compound; symmetry; method; volume per atom [Å3/atom]
ZnY2SnS6; P-6m2; PBE; 24